With r²SCAN+rVV10, we obtain for the reaction SiH4(g) + H* → SiH3* + H2(g) (exchange with a surface group; the molecule's Si atom gives one of its own H atoms to the leaving group, and takes the surface's) at a surface Ge atom on H-terminated Ge(110) (A = 1.36 nm² per surface cell) a zero-point correction to the activation barrier (from the adsorbed state) of -0.12 eV, a zero-point correction to the transition-state energy (relative to the separated reactants) of -0.09 eV, a zero-point correction to the adsorption energy before reaction of 0.03 eV and a zero-point correction to the reaction energy (from the separated reactants to the separated products) of -0.09 eV.
With r²SCAN+rVV10, we obtain for the reaction AsH3(g) → AsH2* + H* (dissociative adsorption) at the two atoms of one dimer (bare Si and bare Si) on clean Si0.75Ge0.25(001)-(2×1) strained to Si (−1.0%) (A = 2.36 nm² per surface cell) (remark: one random arrangement of the alloy) a zero-point correction to the activation barrier (from the adsorbed state) of -0.08 eV, a zero-point correction to the transition-state energy (relative to the separated reactants) of -0.01 eV, a zero-point correction to the adsorption energy before reaction of 0.07 eV and a zero-point correction to the reaction energy (from the separated reactants to the product) of 0.06 eV.
With r²SCAN+rVV10, we obtain for the reaction RuCp2 → Ru(C5H5)* + C5H5* (dissociative adsorption) on TiN(100) clean surface (A = 1.16 nm² per surface cell) (remark: its electronic state is in doubt; the saddle covers only a later part of the step) a zero-point correction to the activation barrier (from the adsorbed state) of -0.09 eV.
With r²SCAN+rVV10, we obtain for the reaction Cl* + H* → HCl(g) (recombinative desorption) at neighbouring atoms of two dimers in one row (Si-Cl and Si-H) on H-terminated Si(001)-(2×1) apart from the reaction site, with one subsurface C atom directly below the reaction site (A = 2.36 nm² per surface cell) (remark: the saddle may be that of another motion) a zero-point correction to the activation barrier of -0.07 eV.
Calculations on the reaction NH3(g) + CH3* → NH2* + CH4(g) (exchange with a surface group; the molecule's H atom bonds to the surface group's C atom, and the rest of the molecule stays on the surface) at a surface Ga atom on otherwise H-capped GaN(0001) (in-plane strain ε = +1.5%) (three-quarters of the surface atoms H-terminated, an adjacent Ga among them, A = 1.08 nm² per cell) with r²SCAN+rVV10 yield a zero-point correction to the activation barrier (from the adsorbed state) of -0.17 eV, a zero-point correction to the transition-state energy (relative to the separated reactants) of -0.02 eV, a zero-point correction to the adsorption energy before reaction of 0.14 eV and a zero-point correction to the reaction energy (from the separated reactants to the separated products) of 0.05 eV.
With r²SCAN+rVV10, we obtain for the reaction B(CH3)3(g) → B(CH3)2* + CH3* (dissociative adsorption) at the two atoms of one dimer (bare Si and bare Si) on otherwise hydrogen-covered, 2×1-reconstructed (001) surface of silicon (in-plane supercell area of 2.36 nm²) a zero-point correction to the activation barrier (from the adsorbed state) of -0.02 eV, a zero-point correction to the transition-state energy (relative to the separated reactants) of 0.02 eV, a zero-point correction to the adsorption energy before reaction of 0.04 eV and a zero-point correction to the reaction energy (from the separated reactants to the product) of 0.03 eV.
With r²SCAN+rVV10, we obtain for the ligand transfer F* + AlCl(CH3)2 → CH3* + AlFCl(CH3), which hands CH3 to a top Si atom (originally bonded to 3 O and 1 F) on α-cristobalite SiO2(101) with 4.9 F per nm² (1.63 nm² cell) a zero-point correction to the activation barrier (from the adsorbed state) of 0.02 eV, a zero-point correction to the transition-state energy (relative to the separated reactants) of 0.05 eV, a zero-point correction to the adsorption energy before reaction of 0.03 eV and a zero-point correction to the reaction energy (from the separated reactants to the separated products) of 0.03 eV.
Calculations on the ligand transfer F* + Hhfac → hfac* + HF, which hands hfac to a top Hf atom (originally bonded to 5 F and 1 O) on amorphous HfO2 (6.7 F nm⁻²) (surface area of 1.19 nm² per cell) with r²SCAN+rVV10 (remark: one patch of a glass that a learned potential made; the surface is metastable, as it has a lower form) yield a zero-point correction to the activation barrier (from the adsorbed state) of -0.05 eV, a zero-point correction to the transition-state energy (relative to the separated reactants) of -0.05 eV, a zero-point correction to the adsorption energy before reaction of 0.01 eV and a zero-point correction to the reaction energy (from the separated reactants to the separated products) of -0.10 eV.
Calculations on the ligand transfer F* + SiHCl(CH3)2 → Cl* + SiHF(CH3)2, which hands Cl to a top Sn atom (originally bonded to 6 F) on (001) facet of SnF4 (surface area of 1.65 nm² per cell) with r²SCAN+rVV10 yield a zero-point correction to the activation barrier (from the adsorbed state) of -0.01 eV, a zero-point correction to the transition-state energy (relative to the separated reactants) of 0.03 eV, a zero-point correction to the adsorption energy before reaction of 0.05 eV and a zero-point correction to the reaction energy (from the separated reactants to the separated products) of 0.00 eV.
Calculations on the reaction SiH4(g) + H* → SiH3* + H2(g) (exchange with a surface group; the two bonds swap partners) at a surface Ge atom next to Si on H-covered Si(001)-2×1 (2.36 nm² cell) with r²SCAN+rVV10 yield a zero-point correction to the activation barrier (from the adsorbed state) of -0.06 eV, a zero-point correction to the transition-state energy (relative to the separated reactants) of -0.02 eV, a zero-point correction to the adsorption energy before reaction of 0.04 eV and a zero-point correction to the reaction energy (from the separated reactants to the separated products) of -0.09 eV.
Calculations on the reaction H* + H* → H2(g) (recombinative desorption) at neighbouring atoms of two dimers in one row (Si-H and Si-H) on otherwise clean Si(001)-(2×1) with one subsurface Ga atom directly below the reaction site (A = 2.36 nm² per surface cell) with r²SCAN+rVV10 (remark: a bare dimer is flat rather than buckled in some state) yield a zero-point correction to the activation barrier of -0.10 eV.
With r²SCAN+rVV10, we obtain for the ligand transfer F* + Si(CH3)4 → CH3* + SiF(CH3)3, which hands CH3 to a top Ga atom (originally bonded to 3 F and 2 O) on fluorinated β-Ga2O3(010), with 11.6 F per nm² (1.37 nm² cell) (remark: the surface is metastable, as it has a lower form) a zero-point correction to the activation barrier (from the adsorbed state) of -0.02 eV, a zero-point correction to the transition-state energy (relative to the separated reactants) of 0.00 eV and a zero-point correction to the adsorption energy before reaction of 0.02 eV.
Calculations on the reaction Zn(CH3)2(g) → ZnCH3* + CH3* (dissociative adsorption; ZnCH3 goes to the As atom and CH3 to the Ga atom) at two top atoms that surface each other across a trough (bare Ga and bare As) on unpassivated clean GaAs(110) surface (A = 1.35 nm² per surface cell) with r²SCAN+rVV10 yield a zero-point correction to the activation barrier (from the adsorbed state) of -0.02 eV, a zero-point correction to the transition-state energy (relative to the separated reactants) of 0.02 eV, a zero-point correction to the adsorption energy before reaction of 0.04 eV and a zero-point correction to the reaction energy (from the separated reactants to the product) of 0.05 eV.
Calculations on the etch step *RhF + *F → RhF2(g) (the Rh is an adatom, and takes F from the terrace) on Rh(111) + 1.0 F nm⁻² (terrace) (surface area of 0.99 nm² per cell) with r²SCAN+rVV10 (remark: r2SCAN+rVV10's magnetism here may be an artefact) yield a zero-point correction to the activation barrier of -0.01 eV.
Calculations on the etch step *RuBr + *Br → RuBr2(g) (the Ru is an adatom, and takes Br from the terrace) on Ru(0001) with 4.0 Br per nm² on its terrace (1.01 nm² cell) with r²SCAN+rVV10 yield a zero-point correction to the activation barrier of 0.00 eV.
With r²SCAN+rVV10, we obtain for the reaction N-H* + Ti(NMe2)4 → N-Ti(NMe2)3* + HNMe2 (first ligand exchange) on β-Si3N4(0001) with 6.0 NH2 and 6.0 NH per nm² (1.50 nm² cell) a zero-point correction to the activation barrier (from the adsorbed state) of -0.11 eV, a zero-point correction to the transition-state energy (relative to the separated reactants) of -0.10 eV, a zero-point correction to the adsorption energy before reaction of 0.01 eV and a zero-point correction to the reaction energy (from the separated reactants to the separated products) of 0.02 eV.